{"formula": "potassium palladium arsenide K2PdAs2", "sg": "Cmcm", "xc": "TASK", "calculated excess of the least direct gap over the band gap in TASK [eV]": 0.08}
{"formula": "strontium gallium oxide Sr3Ga2O6", "sg": "Cmc21", "xc": "TASK", "calculated excess of the least direct gap over the band gap in TASK [eV]": 0.01}
{"formula": "Cd3BeS4", "sg": "P-43m", "xc": "TASK", "calculated excess of the least direct gap over the band gap in TASK [eV]": 0.02}
{"formula": "Ba2CuScO4", "sg": "P4/mmm", "xc": "TASK", "calculated excess of the least direct gap over the band gap in TASK [eV]": 0.06}
{"formula": "silver tungsten selenide Ag2WSe4", "sg": "I-42m", "xc": "TASK", "calculated excess of the least direct gap over the band gap in TASK [eV]": 0.25}
{"formula": "silver tellurite", "sg": "P21/c", "xc": "TASK", "calculated excess of the least direct gap over the band gap in TASK [eV]": 0.17}
{"formula": "lithium ditungstate", "sg": "P-1", "xc": "TASK", "calculated excess of the least direct gap over the band gap in TASK [eV]": 0.06}
{"formula": "Cd2SeS", "sg": "P3m1", "xc": "TASK", "calculated excess of the least direct gap over the band gap in TASK [eV]": 0.00}
{"formula": "gallium telluride", "sg": "R3m", "xc": "TASK", "calculated excess of the least direct gap over the band gap in TASK [eV]": 0.52}
{"formula": "MgZnSeS", "sg": "P3m1", "xc": "TASK", "calculated excess of the least direct gap over the band gap in TASK [eV]": 0.00}
{"formula": "Ga2SeS", "sg": "P-3m1", "xc": "TASK", "calculated excess of the least direct gap over the band gap in TASK [eV]": 0.24}
{"formula": "1T-platinum disulfide", "sg": "P-3m1", "xc": "TASK", "calculated excess of the least direct gap over the band gap in TASK [eV]": 0.46}
{"formula": "SnNb2O6", "sg": "C2/c", "xc": "TASK", "calculated excess of the least direct gap over the band gap in TASK [eV]": 0.10}
{"formula": "CaAl2Si2-type BaMg2As2", "sg": "P-3m1", "xc": "TASK", "calculated excess of the least direct gap over the band gap in TASK [eV]": 0.70}
{"formula": "SrGe4O9", "sg": "P321", "xc": "TASK", "calculated excess of the least direct gap over the band gap in TASK [eV]": 0.00}
{"formula": "silver zinc gallium sulfide AgZn2GaS4", "sg": "I-4", "xc": "TASK", "calculated excess of the least direct gap over the band gap in TASK [eV]": 0.00}